DFT results

Co(acac)2 adsorbed on Si-terminated CoSi2(111) precovered with 2.7 N(CH3)2 per nm², 1.49 nm² cell, acac: acetylacetonate | rev-vdW-DF2 | net charge of the adsorbed species by Bader analysis: -0.68 e | adsorption-induced work function shift Δφ: -0.46 eV | highest harmonic wavenumber of the adsorbate: 3102 cm-1
CH3CH2OH adsorbed on clean ZrN(100), coverage 0.73 per nm², intact | r2SCAN+rVV10 | net charge of the adsorbed species by Bader partitioning: -0.07 e | ΔWF on adsorption: -0.22 eV
MoOF4 adsorbed on Al-precovered Mo(110) with 14.3 Al atoms per nm², 1.12 nm² cell | rev-vdW-DF2 (remark: an adsorbed state may be short-lived; it may split as it lands) | net charge of the adsorbed species by Bader analysis: -3.40 e | adsorption-induced work function shift Δφ: 0.29 eV | highest harmonic wavenumber of the adsorbate: 641 cm-1
BF3 on an isolated monolayer of WSe2, coverage 0.66 per nm², intact | r2SCAN+rVV10 | net charge of the adsorbed species by Bader partitioning: -0.05 e | vacuum level shift upon adsorption: 0.06 eV
HCO on Rh(111) in the presence of preadsorbed acac (1.9 ligands/nm²), 1.57 nm² cell, acac: acetylacetonate | rev-vdW-DF2 | net charge of the adsorbed species by Bader analysis: -0.27 e | adsorption-induced work function shift Δφ: -0.02 eV | highest harmonic wavenumber of the adsorbate: 2814 cm-1
Au(111) with adsorbed HBr and no other surface species or termination layer, coverage 0.86 per nm², intact | r2SCAN+rVV10 (remark: the real surface's reconstruction is left out) | net charge of the adsorbed species by Bader partitioning: -0.02 e | ΔWF on adsorption: 0.09 eV
Ni(CH2CHCH2)2 on Ni-terminated δ-Ni2Si(100) (b < a < c setting) with 2.9 CH2CHCH2 nm⁻² preadsorbed, 1.05 nm² cell | rev-vdW-DF2 | net charge of the adsorbed species by Bader analysis: -0.34 e | adsorption-induced work function shift Δφ: -0.07 eV | highest harmonic wavenumber of the adsorbate: 3177 cm-1
H/CoAl(110) (Al/Co termination, I precoverage 3.3 nm⁻²), 0.91 nm² cell | rev-vdW-DF2 | net charge of the adsorbed species by Bader analysis: -0.41 e | adsorption-induced work function shift Δφ: 0.00 eV | highest harmonic wavenumber of the adsorbate: 1170 cm-1
Zr(CH3)Cp adsorbed on Al-terminated D023-ZrAl3(110) | rev-vdW-DF2 | net charge of the adsorbed species by Bader analysis: 0.03 e | work function shift on adsorption at 1 adsorbate per 1.47 nm²: -0.41 eV | highest harmonic wavenumber of the adsorbate: 3152 cm-1
atomic N adsorbed on fluorinated anatase TiO2(001), with 4.7 terminal F per nm², coverage 0.78 per nm² | r2SCAN+rVV10 (remark: the real surface's reconstruction is left out; a bond of the surface opens) | net charge of the adsorbed species by Bader partitioning: -0.39 e | vacuum level shift upon adsorption: -0.06 eV | absolute Hirshfeld spin moment of the adsorbate: 0.50 Bohr magnetons
atomic I adsorbed on Si-terminated TaSi2(10-12) precovered with 7.9 CH3O per nm², 1.53 nm² cell | rev-vdW-DF2 (remark: the surface itself rearranges; the layer rearranges into a lower form than its reference; the layer has a lower arrangement that the search missed; the search may have missed a lower arrangement of the layer; may include a further rebuilding of the surface) | net charge of the adsorbed species by Bader analysis: -0.43 e | adsorption-induced work function shift Δφ: 0.16 eV | highest harmonic wavenumber of the adsorbate: 93 cm-1
CH3(ads) on (Al,Ir)-terminated IrAl(110) with F preadsorbed at 9.8 nm⁻², 1.02 nm² cell | rev-vdW-DF2 (remark: the surface itself rearranges; the layer rearranges into a higher form than its reference, and a lower one may exist; an adsorbed state may be short-lived; the layer has a lower arrangement that the search missed; the search may have missed a lower arrangement of the layer; may include a further rebuilding of the surface) | net charge of the adsorbed species by Bader analysis: -0.27 e | adsorption-induced work function shift Δφ: 0.01 eV | highest harmonic wavenumber of the adsorbate: 3047 cm-1
WCl5 on free-standing monolayer MoS2 with 1/16 of the top-layer S atoms removed, coverage 0.72 per nm², intact | r2SCAN+rVV10 (remark: at best metastable, as a reacted form is lower in r2SCAN+rVV10) | net charge of the adsorbed species by Bader partitioning: -0.07 e | vacuum level shift upon adsorption: 0.27 eV | absolute Hirshfeld spin moment of the adsorbate: 0.98 Bohr magnetons
CHOH adsorbed on Ir(111) precovered with 1.9 acac per nm², 1.61 nm² cell, acac: acetylacetonate | rev-vdW-DF2 | net charge of the adsorbed species by Bader analysis: -0.19 e | adsorption-induced work function shift Δφ: -0.07 eV | highest harmonic wavenumber of the adsorbate: 2958 cm-1
ClF3 on a GaN(0001) slab with NH2 on three out of four top Ga atoms and NH3 on the others, coverage 0.95 per nm², intact | r2SCAN+rVV10 (remark: the slab has an unscreened polarization field; at best metastable, as a reacted form is lower in r2SCAN+rVV10) | net charge of the adsorbed species by Bader partitioning: -0.44 e | vacuum level shift upon adsorption: 1.46 eV
O-precovered (14.5 atoms/nm²) Si termination of tetragonal WSi2(112) with one H adatom added, 1.24 nm² cell | rev-vdW-DF2 (remark: the surface itself rearranges; the layer rearranges into a lower form than its reference; may include a further rebuilding of the surface) | net charge of the adsorbed species by Bader analysis: -0.31 e | adsorption-induced work function shift Δφ: -0.01 eV | highest harmonic wavenumber of the adsorbate: 1845 cm-1
HMDS on bare Cu(100), coverage 0.99 per nm², intact | r2SCAN+rVV10 | net charge of the adsorbed species by Bader partitioning: -0.06 e | ΔWF on adsorption: -0.52 eV
Ni(tmeda) adsorbed on Si-terminated NiSi2(111) precovered with 15.6 Ni per nm², 1.15 nm² cell, tmeda: tetramethylethylenediamine | rev-vdW-DF2 | net charge of the adsorbed species by Bader analysis: 0.25 e | adsorption-induced work function shift Δφ: -1.75 eV | highest harmonic wavenumber of the adsorbate: 3052 cm-1
EtSH adsorbed on bare β-Si3N4(10-10), coverage 0.76 per nm², intact | r2SCAN+rVV10 | net charge of the adsorbed species by Bader partitioning: 0.09 e | vacuum level shift upon adsorption: -1.26 eV
Al(N(CH3)2) adsorbed on Al/Rh-terminated RhAl(110) precovered with 5.9 P per nm², 1.01 nm² cell | rev-vdW-DF2 (remark: the surface itself rearranges) | net charge of the adsorbed species by Bader analysis: 1.25 e | adsorption-induced work function shift Δφ: -0.55 eV | highest harmonic wavenumber of the adsorbate: 2995 cm-1
tantalum adatom on Al-terminated Al3Ta(110) bearing 6.5 preadsorbed Al atoms per square nanometre, 1.4 nm² cell | rev-vdW-DF2 (remark: an adsorbed state may be short-lived) | net charge of the adsorbed species by Bader analysis: -0.37 e | adsorption-induced work function shift Δφ: -0.11 eV | highest harmonic wavenumber of the adsorbate: 151 cm-1
SiH4 adsorbed on Si-terminated C54-TiSi2(111) precovered with 5.9 I per nm², 1.36 nm² cell | rev-vdW-DF2 (remark: the layer has a lower arrangement that the search missed) | net charge of the adsorbed species by Bader analysis: -0.02 e | adsorption-induced work function shift Δφ: 0.00 eV | highest harmonic wavenumber of the adsorbate: 2181 cm-1
CO* on Al/Ni-terminated NiAl(110) precovered with 4.3 Al(CH3)/nm², 0.94 nm² cell | rev-vdW-DF2 | net charge of the adsorbed species by Bader analysis: -0.31 e | adsorption-induced work function shift Δφ: 0.09 eV | highest harmonic wavenumber of the adsorbate: 1940 cm-1
molybdenum adatom on Si-terminated Mo3Si(110) bearing 17.7 preadsorbed Si atoms per square nanometre, 1.35 nm² cell | rev-vdW-DF2 (remark: the surface itself rearranges; an adsorbed state may be short-lived; the search may have missed a lower arrangement of the layer) | net charge of the adsorbed species by Bader analysis: 0.16 e | adsorption-induced work function shift Δφ: -0.09 eV | highest harmonic wavenumber of the adsorbate: 201 cm-1
atomic H adsorbed on Ru/Si-terminated CsCl-type RuSi(110) precovered with 10.3 Si per nm², 0.97 nm² cell | rev-vdW-DF2 | net charge of the adsorbed species by Bader analysis: -0.60 e | adsorption-induced work function shift Δφ: -0.09 eV | highest harmonic wavenumber of the adsorbate: 2055 cm-1
Ti(OMe)4 adsorbed on bare monoclinic HfO2(-111), coverage 0.76 per nm², intact | r2SCAN+rVV10 | net charge of the adsorbed species by Bader partitioning: -0.13 e | vacuum level shift upon adsorption: -0.78 eV
SrO-terminated tetragonal SrTiO3(001), hydroxylated with 3.3 two-Sr-bridging OH and 3.3 lattice OH per nm², with NH2 adsorbed, coverage 0.83 per nm², intact | r2SCAN+rVV10 (remark: the real surface's reconstruction is left out; the surface is metastable, as it has a lower form) | net charge of the adsorbed species by Bader partitioning: -0.12 e | vacuum level shift upon adsorption: 0.06 eV | absolute Hirshfeld spin moment of the adsorbate: 0.83 Bohr magnetons
atomic I adsorbed on Ru(0001) precovered with 5.9 CH3 per nm², 1.02 nm² cell | rev-vdW-DF2 | net charge of the adsorbed species by Bader analysis: -0.20 e | adsorption-induced work function shift Δφ: 0.36 eV | highest harmonic wavenumber of the adsorbate: 124 cm-1
Hf(NMe2)4 adsorbed on hydroxylated MgO(111), with 13.1 bridging OH per nm², coverage 1.09 per nm², intact | r2SCAN+rVV10 | net charge of the adsorbed species by Bader partitioning: 0.03 e | vacuum level shift upon adsorption: 1.32 eV
Ni(111) with adsorbed C2H4 and no other surface species or termination layer, coverage 1.20 per nm², intact | r2SCAN+rVV10 | net charge of the adsorbed species by Bader partitioning: -0.30 e | ΔWF on adsorption: -0.61 eV | absolute Hirshfeld spin moment of the adsorbate: 0.01 Bohr magnetons
CH3CH(OH)CH3 on a clean platinum (111) surface, coverage 0.94 per nm², intact | r2SCAN+rVV10 | net charge of the adsorbed species by Bader partitioning: 0.12 e | ΔWF on adsorption: -1.00 eV
CH3 adsorbed on Si-terminated PtSi(011) (axes b < a < c) precovered with 3.8 CH3 per nm², 1.58 nm² cell | rev-vdW-DF2 | net charge of the adsorbed species by Bader analysis: -0.64 e | adsorption-induced work function shift Δφ: -0.11 eV | highest harmonic wavenumber of the adsorbate: 3023 cm-1